Simulation summary

r2SCAN gives Na2LiGaAs2 [Cmce] a mean Bader charge on sodium atoms of 0.83 e, a mean Bader charge on lithium atoms of 0.86 e, a mean Bader charge on gallium atoms of 0.53 e and a mean Bader charge on arsenic atoms of -1.53 e.

r2SCAN+rVV10 gives Rb2NpPu2Se6 [C2/m] a mean Bader charge on rubidium atoms of 0.81 e, a mean Bader charge on neptunium atoms of 1.90 e, a mean Bader charge on plutonium atoms of 1.75 e and a mean Bader charge on selenium atoms of -1.17 e.

r2SCAN+rVV10 gives C14H11NO4S [P-1] a mean Bader charge on carbon atoms of 0.18 e, a mean Bader charge on hydrogen atoms of 0.08 e, a mean Bader charge on oxygen atoms of -1.27 e, a mean Bader charge on nitrogen atoms of -1.42 e and a mean Bader charge on sulfur atoms of 3.13 e.

r2SCAN predicts that Ba2Sr3Si7 [P-62m] has a mean Bader charge on barium atoms of 1.17 e, a mean Bader charge on strontium atoms of 1.30 e and a mean Bader charge on silicon atoms of -0.89 e.